Calculated properties

* tetragonal Ti4CoCu8Al3 in P4/mmm, at 4 GPa: optB88-vdW total magnetic moment per atom 0.23 μB per atom
* orthorhombic TiCoCu in Cmcm: PBEsol cell volume per atom 12.2 Å³ per atom
* rhombohedral MgB2GeO6 in R-3, at 8 GPa: r2SCAN+rVV10 median photon energy of the optical transitions 13.33 eV
* orthorhombic Fe3PtPdNi7 in Pmm2: PBEsol total magnetic moment per atom 1.19 μB per atom